DFT results

transition-state theory on optB88-vdW//r²SCAN+rVV10 run on methylated amorphous SiO2 as a model for SiOCH, with 2.8 Si–CH3 nm⁻² and 1.4 OH nm⁻², reaction triazole → C2H2N3* + H* (by N-H scission, opening one of the surface's Si-O bonds; triazole = 1,2,4-triazole), 1.45 nm² cell, gas at 10 Pa (remark: r2SCAN+rVV10 missed its lab check on sticking probabilities; one patch of a glass that a learned potential made; the slab may have a lower form; with estimated vibrations) finished: base-10 logarithm of the unimolecular rate constant from the adsorbed state in s⁻¹ at 250 °C = -8.7